First-principles data

[rVV10] C18H10Br2N2O4 (P21/c), at 2 GPa (remark: doubtful: the cell's symmetry or starting geometry may have kept it from a lower structure): lowest optical phonon at the zone centre (negative if imaginary) = 37.85 cm⁻¹
[r2SCAN] CaZnC2O6 (R-3): lowest optical phonon at the zone centre (negative if imaginary) = 132.8 cm⁻¹, mean electronic relative permittivity = 2.905, long-wavelength refractive index (mean over directions) = 1.704, birefringence (extraordinary less ordinary index) = -0.200 [experiment: refractive index 1.55 (minrecordite, at 589 nm, along c)]
[PBEsol] HfBi2PbO6 (R3, No. 146): lowest optical phonon at the zone centre (negative if imaginary) = 75.31 cm⁻¹, mean electronic relative permittivity = 6.649, long-wavelength refractive index (mean over directions) = 2.579, birefringence (extraordinary less ordinary index) = -0.108
[EAM (force field)] WAu5Pd2 (Fmmm): lowest optical phonon at the zone centre (negative if imaginary) = 54.33 cm⁻¹
[PBEsol] ordered Ga0.25In0.75P0.5Sb0.5 (Amm2, No. 38): lowest optical phonon at the zone centre (negative if imaginary) = 33.97 cm⁻¹
[SevenNet-0 (machine-learned potential)] ordered Cd0.6Hg0.4Se0.2Te0.8 (R3m, No. 160): lowest optical phonon at the zone centre (negative if imaginary) = 16.09 cm⁻¹
[rVV10] C14H16N2O6 (P-1, No. 2), at 8 GPa (remark: doubtful: the cell isn't fully relaxed): lowest optical phonon at the zone centre (negative if imaginary) = 107.5 cm⁻¹
[r2SCAN] ULa6O12 (R-3, No. 148), (0001) in-plane biaxial strain of +0.5%: lowest optical phonon at the zone centre (negative if imaginary) = 88.47 cm⁻¹, mean electronic relative permittivity = 4.286, long-wavelength refractive index (mean over directions) = 2.070, birefringence (extraordinary less ordinary index) = -0.054
[PET-OMAD-S (machine-learned potential)] Pb2CaTe3 (P-3m1, No. 164): lowest optical phonon at the zone centre (negative if imaginary) = 46.73 cm⁻¹
[HSE06] Al5Ti4Ir (P4/mmm, No. 123): lowest optical phonon at the zone centre (negative if imaginary) = 71.71 cm⁻¹
[PET-OMAD-S (machine-learned potential)] Sc3CP (Cmcm, No. 63): lowest optical phonon at the zone centre (negative if imaginary) = 153.0 cm⁻¹
[PET-OMat-S (machine-learned potential)] RhLa3Te2 (I4/mmm, No. 139): lowest optical phonon at the zone centre (negative if imaginary) = 43.12 cm⁻¹
[PET-MAD-S 1.6 (machine-learned potential)] Cd3Au4Nb2 (P-3m1, No. 164): lowest optical phonon at the zone centre (negative if imaginary) = 48.27 cm⁻¹
[rVV10] Fe4PbAs10O22 (P-1, No. 2), (001) in-plane biaxial strain of -0.5% (remark: not the ground state): lowest optical phonon at the zone centre (negative if imaginary) = 36.24 cm⁻¹
[PBEsol] Al4CuRu2 (I4/mmm, No. 139): lowest optical phonon at the zone centre (negative if imaginary) = 106.1 cm⁻¹
[PBEsol] α′-Ag3In (Pm-3m): lowest optical phonon at the zone centre (negative if imaginary) = 97.20 cm⁻¹